{"formula": "half-Heusler LiAlSi", "xc": "r²SCAN", "TD-DFT optical penetration depth δp at λ = 30.4 nm [nm]": 485.9, "TD-DFT optical penetration depth δp at λ = 58.4 nm [nm]": 144.8, "TD-DFT reflectivity R at λ = 30.4 nm [%]": 0.08, "TD-DFT reflectivity R at λ = 58.4 nm [%]": 2.4, "optical penetration depth at 30.4 nm divided by that at 58.4 nm": 3.4}
{"formula": "Rb2SiP2", "sg": "Ibam", "case": "temperature: 300, mass of: Rb, mass: 23.0", "xc": "Boltzmann equation in r2SCAN+rVV10, with Rb's mass set to 23", "coherence fraction κC/(κP + κC) at 300 K from r2SCAN BTE calculations with one element's mass modified [%]": 5.41, "relative weight of four-phonon processes in the scattering of heat-conducting phonons at 300 K after changing the mass of one atomic species (r2SCAN Boltzmann transport) [%]": 10.4, "κ-weighted median phonon MFP at 300 K with mass substitution on one element (Boltzmann transport, r2SCAN meta-GGA) [nm]": 19.7, "r2SCAN phonon thermal conductivity in the a direction at 300 K from Boltzmann transport theory with one element's mass artificially altered [W/m·K]": 1.80, "phonon thermal conductivity along the b axis at T = 300 K from r²SCAN Boltzmann transport calculations with the mass of one atomic species modified [W/m·K]": 1.37, "κph ∥ c (300 K, phonon BTE, DFT-r2SCAN, modified mass for one element) [W/m·K]": 5.83}
{"formula": "Ba3In2O6", "sg": "I4/mmm, No. 139", "xc": "r2SCAN+rVV10", "bulk modulus K [GPa]": 104}
{"formula": "LiSi2N3", "sg": "Cmc2_1, No. 36", "xc": "r2SCAN+rVV10", "magnetic moment [Bohr magnetons per atom]": 0.00}